Calculated properties

amorphous In-Ga-Zn oxide (In:Ga:Zn = 2:2:1), O atom (bonded to 2 In and 2 Zn at 1.96 to 2.20 Å), defect-free, quenched sample 6; DFT (r2SCAN) (remark: such values missed their lab check; a learned potential made the glass); C_Q(¹⁷O): 2.01 MHz; η_Q: 0.78
bare α-Al2O3(0001), C atom (bonded to H and 2 C; one of 5 alike) of intact adsorbed benzene, coverage 0.73 per nm²; r2SCAN ΔSCF on r2SCAN+rVV10 geometries (remark: not checked against measurements); core-level C 1s binding-energy shift (relative to C bonded to H and 2 C in gaseous C6H6): 0.08 eV; initial-state part of the C 1s shift (relative to C bonded to H and 2 C in gaseous C6H6): 1.05 eV; final-state (screening) part of the C 1s shift (relative to C bonded to H and 2 C in gaseous C6H6): -0.97 eV
gaseous SiF4(NMe3), name: tetrafluoro(trimethylamine)silicon; binary-encounter-Bethe (BEB) theory on Hartree-Fock orbitals with an ωB97M-V threshold (remark: not checked against measurements); σ_ion (total, electron impact, 100 eV): 15.0 Å²; σ_ion (total, electron impact, 200 eV): 13.1 Å²; σ_ion (total, electron impact, 500 eV): 8.28 Å²; σ_ion (total, electron impact, 1000 eV): 5.18 Å²
gas-phase reaction SiHCl3 + NH3 → SiCl3(NH2) + H2; CCSD(T)//PBE0-D3(BJ); reaction enthalpy at 298 K: -59.1 kJ mol⁻¹
*Si2H6 → *SiH3SiH2 + *H on (CH3)3CN*-precovered Mo(110), 2.9 (CH3)3CN* nm⁻², surface cell area 1.75 nm²; harmonic transition-state theory on RPBE//rev-vdW-DF2 (remark: it may split as it lands; the saddle is mainly another motion than the bond's breaking; the reactant is unbound in this method, so this means little); log10 k_f(200 °C) in s⁻¹: 3.7; log10 k_f(300 °C) in s⁻¹: 5.1; log10 k_f(400 °C) in s⁻¹: 6.0
Al0.67Sc0.33N (wurtzite), B content 16.7% of cation sites, ε = +2% (biaxial), (0001) film, Al24Sc16B8N48 SQS supercell, collective wurtzite-to-wurtzite inversion via the layered-hexagonal geometry; HSE06 on r2SCAN+rVV10 geometries (remark: not checked against measurements); energy barrier for polarization reversal: 215.0 meV per formula unit
formation of 2 NH2* from N2H4* on Ru(0001) at a precoverage of 9.8 NH nm⁻², surface cell area 1.02 nm²; harmonic transition-state theory on optB88-vdW//rev-vdW-DF2 (remark: the same calculation in rev-vdW-DF2 missed its lab check on clean surfaces' barriers; the barrier may be too high, as the path starts above the reactants' lowest state; the layer rearranges into a higher form than its reference, and a lower one may exist; any barrier to entering the layer is left out); decadic logarithm of the reactive sticking coefficient at 300 °C in the absence of blocking by the layer: -2.3
amorphous HfO2 film surface with an areal OH density of 6.7/nm², reaction Hf(NO3)4 → Hf(NO3)3* + NO3*, 1.19 nm² supercell; HSE06-D3(BJ)//r2SCAN+rVV10 (remark: not checked against measurements; one patch of a glass that a learned potential made); reaction energy from the separated reactants to the adsorbed products: -2.77 eV
MoF4 + O⁺ + 2e⁻ channel in the electron ionization of gas-phase MoOF4; ωB97M-V//ωB97X-D3(BJ) (remark: not checked against measurements); thermochemical onset at 0 K: 19.36 eV
pair of neutral Mn and Xe atoms in vacuum, interaction energy as a fraction of the bare internuclear repulsion, lowest state identified; scalar-relativistic r2SCAN (remark: not checked against measurements); φ(r = 0.7 Å): 0.0237; φ(r = 0.8 Å): 0.0169; φ(r = 0.9 Å): 0.0123; φ(r = 1 Å): 0.00880; φ(r = 1.1 Å): 0.00632; φ(r = 1.2 Å): 0.00465
F-terminated Si(111) with one F per top-layer Si atom, etch step (*Si)3Si• + CH2F2(g) → (*Si)3SiF + CH2F(g) (the dangling bond taking F from CH2F2), 1.15 nm² surface cell; RPBE//r2SCAN+rVV10 (remark: r2SCAN+rVV10 missed its lab check on barriers; its electronic state is in doubt; semilocal DFT tends to lower or remove radicals' barriers); intrinsic activation energy (relative to the adsorbed reactant): 0.82 eV; ΔE_TS (relative to the separated reactants): 0.87 eV; reverse barrier from the adsorbed products: 1.22 eV; maximum energy climb along the path through desorption, from any state to a later one: 0.87 eV
Pt(111) + 5.6 Cl nm⁻² (terrace), etch step *PtCl2 + *Cl → PtCl3(g) (the Pt is an adatom, and takes Cl from the terrace), 1.07 nm² surface cell; transition-state theory on rev-vdW-DF2//r2SCAN+rVV10 (remark: not checked against measurements; its electronic state is in doubt; the products lie above the transition state); log10 k for crossing the barrier at 25 °C (k in s⁻¹): 5.2; log10 k for crossing the barrier at 250 °C (k in s⁻¹): 8.3; log10 k for crossing the barrier at 600 °C (k in s⁻¹): 9.9
low-density non-crystalline InGaZnO4 (mass density 5.24 g/cm³), O atom (bonded to 1 In, 1 Ga and 1 Zn; 2.72 Å from the defect) at an O vacancy holding one H (charge +1; as H on metal; the missing O was bonded to 1 In and 2 Zn; nearest metals Zn at 1.8 Å, In at 2.2 Å, Zn at 2.9 Å, Ga at 3.1 Å and Ga at 3.2 Å); DFT (r2SCAN) (remark: such values missed their lab check; a learned potential made the glass); C_Q(¹⁷O): 3.13 MHz; η_Q: 0.40
chlorine interstitial (Cl_i) in a-In-Ga-Zn-O with In:Ga:Zn = 10:1:1, electron chemical potential at the CBM, ½Cl2 as the reservoir; HSE06 (relaxed in HSE06) (remark: a learned potential made the glass; not checked against measurements); formation energy standard deviation among defect sites, charge -1: 0.52 eV
oxygen in-diffusion at the stepped Ir(211) surface, most weakly bound O adatom at a coverage of 9.6 atoms/nm² (7 per cell), the rest remaining adsorbed, from its most stable surface site to its most stable subsurface site within 2.15 Å of the surface; rev-vdW-DF2 (remark: not checked against measurements; rough, as the saddle is mainly a motion of other atoms; the saddle leads to a state with another adatom moved); barrier zero-point correction ΔZPE: 0 eV; rate prefactor ν at 300 °C: 4.1e+12 s⁻¹
adsorption system of HF on hydroxylated TiO2(001) (anatase), 4.7 terminal OH nm^-2, not dissociated, surface concentration 0.78E14 cm-2; RPA@PBEsol//r2SCAN+rVV10 (remark: not checked against measurements; the real surface's reconstruction is left out; at best metastable, as a reacted form is lower in r2SCAN+rVV10); E_ads (negative for stable adsorption): -0.51 eV
the gas-phase dissociative ionization e⁻ + GaMe3(SMe2) → GaMe3⁺ + Me2S + 2 e⁻; B2GP-PLYP-D3(BJ)//ωB97X-D3(BJ) (remark: not checked against measurements); thermochemical onset at 0 K: 9.13 eV
zinc blende Al0.67Sc0.33N with Ga on 25% of the cation sites, stress-free, one quasi-random Al20Sc16Ga12N48 cell; r2SCAN+rVV10; effective coordination number of Al: 4.0; mean interatomic distance from Al to its bonded neighbors: 1.910 Å; effective coordination number of Sc: 4.0; mean interatomic distance from Sc to its bonded neighbors: 2.073 Å; effective coordination number of Ga: 4.0; mean interatomic distance from Ga to its bonded neighbors: 1.963 Å
an O vacancy in a stack of amorphous HfO2 between Pt(111) electrodes, 2.1 Å from the electrode's outer plane at interface 1, at a site bonded to 2 Hf + 1 Pt, 9.9×10¹³ per cm²; hybrid DFT (HSE06) (remark: one site in one model; includes a wider rearrangement of the stack; run without spin; not checked against measurements); formation energy with E_F at the electrode Fermi level, relative to O2 molecules: 1.97 eV; scavenging energy for moving this site's O to an interstitial site inside the electrode (negative = favourable): 2.93 eV
pristine tungsten (110) substrate, C atom (in C8H10O2Ru; bonded to 3 C and Ru; one of 2 alike) of the adsorbed product of the step Ru(dmbd)(CO)3 → Ru(dmbd)(CO)2* + CO* (dmbd = 2,3-dimethylbutadiene), adsorption density 0.88 nm⁻²; r2SCAN ΔSCF on r2SCAN+rVV10 geometries (remark: not checked against measurements; the product may have lower forms; a charge-transfer final state, so the main line may lie higher); core-level C 1s binding-energy shift (relative to C bonded to 3 C and Ru in gaseous Ru(dmbd)(CO)3, after adding the adsorbate-free surface's work function): -1.74 eV; final-state (screening) part of the C 1s shift (relative to C bonded to 3 C and Ru in gaseous Ru(dmbd)(CO)3, after adding the adsorbate-free surface's work function): -2.14 eV
[Ni(C2HO4)(H2O)5]⁺ cation in water, octahedral, triplet, ligand bound by 1 carboxyl O, protonated at carboxyl O; ligand, in any protonation state: oxalate; B3LYP-D4/C-PCM with no outer waters; r(Ni–O_carboxyl): 2.055 Å; shortest Ni–O_w bond distance: 2.077 Å; greatest nickel–oxygen bond length to an aqua ligand: 2.097 Å
oxygen interstitial (O_i) in a-In-Ga-Zn-O with In:Ga:Zn = 3:1:2, at a site where it rests at charge 0 as a peroxide ion, with O bonded to Ga at 1.95 Å, Zn at 2.38 Å, and O bonded to Zn at 1.98 Å, In at 2.40 Å, In at 2.50 Å, Fermi level at the conduction band minimum, against ½O2; DD-PBE0 (remark: a learned potential made the glass; not checked against measurements, and a related check on crystals missed; one site in one model); E^f (q = 0): 0.53 eV
an O vacancy near the interface of amorphous SiO2 on amorphous InGaZnO4 (model 2), 1.8 Å into the amorphous SiO2 from interface 2, total charge 0, reaction: the O vacancy + H2 → 2 H on its cations; r2SCAN+rVV10 (remark: one path at one site in one model; not checked against measurements); initial-state energy relative to the isolated neutral site and gas-phase H2: -0.10 eV; energy of the transition state with respect to the neutral site plus free H2: 1.58 eV; relative energy of the final state (zero: separated neutral site and H2 gas molecule): -0.36 eV
gas-phase dissociative electron attachment e⁻ + SnMe2F2 → SnMe2F + F⁻; CCSD(T)//ωB97X-D3(BJ) (remark: not checked against measurements); thermochemical onset at 0 K: 1.94 eV
gas-phase ion-pair process e⁻ + TiCl2(OH)2 → TiCl2(OH)⁺ + OH⁻ + e⁻; ωB97M-V//ωB97X-D3(BJ) (remark: not checked against measurements); thermochemical onset at 0 K: 11.18 eV
gas-phase reaction Si(CH3)3(NHSi(CH3)3) + SiF(OSiH3)3 → SiF(CH3)3 + Si(CH3)3(NHSi(OSiH3)3), second reactant: a molecular model of a fluoride; surface modeled: silica; PW6B95-D3(BJ)//ωB97X-D3(BJ) (remark: not checked against measurements); enthalpy of reaction at 298 K: -21.3 kJ mol⁻¹
wurtzite GaN with Sc on 16.7% of the cation sites, with the dopants filling adjacent basal planes in turn, stress-free, Ga40Sc8N48 cell; DFT (PBEsol) (remark: not checked against measurements); static k value perpendicular to the c-axis at fixed strain: 10.89; static dielectric constant parallel to c at constant strain, ε_∥^S: 11.85
free-standing (010) slab of polar orthorhombic (Pca21) ZrO2 with 6 cation layers, uncapped clean surfaces, c-axis polar; r2SCAN+rVV10 (remark: not checked against measurements); average surface M–O_2c bond length: 1.99 Å; mean Bader charge of 2-coordinate oxygen at the surface: -1.23 e; average surface M–O_4c bond length: 2.23 Å; mean Bader charge of 4-coordinate oxygen at the surface: -1.38 e
loss of one H atom from adsorbed CH3NCH to the Rh(111) surface, leaving CH3NC* and H*; harmonic transition-state theory on optB88-vdW//rev-vdW-DF2 (remark: the same calculation in rev-vdW-DF2 missed its lab check on barriers); log10 k_f(200 °C) in s⁻¹: 6.2; log10 k_f(300 °C) in s⁻¹: 7.5; log10 k_f(400 °C) in s⁻¹: 8.5; common logarithm of the rate constant of the back reaction in s⁻¹ per site, at 300 °C and unit coverages: 4.9
interstitial O in amorphous In-Ga oxide (In:Ga = 1:1), at a site where it rests at charge 0 as a peroxide ion, with O bonded to Ga at 1.89 Å, In at 2.21 Å, and O bonded to In at 2.15 Å, Ga at 2.27 Å, In at 2.37 Å; hybrid DFT (HSE06) (remark: a learned potential made the glass; not checked against measurements, and a related check on crystals missed; a single hole may be bound too weakly; one site in one model); correlation energy U: -0.29 eV
a Si dangling bond (backed by two Si and one O) near the interface of HfO2/SiO2 on Si(001) (model 2), 0.5 Å into the Si from interface 4, the lower (001) face of Si against SiO2, total charge 0, reaction: Si• + H2 → Si-H + H; DFT (r2SCAN) (remark: one path at one site in one model; the released atom ends up bonded, not free; the same calculation in HSE06 missed its lab check); E_a,fwd: 0.87 eV; reverse barrier: 1.11 eV; energy of reaction (final minus initial state): -0.24 eV
β-Si3N4(0001) with 6.0 NH2 and 6.0 NH per nm², band of the rock of NH2 bonded to Si (7 modes per cell) at the reacting site before the step N-H* + MoF6 → N-MoF5* + HF, 1.5 nm² cell; DFT (PBEsol) (remark: not checked against measurements; rough, from few k-points); infrared intensity per cell, sum of the two in-plane polarizations: 650 km/mol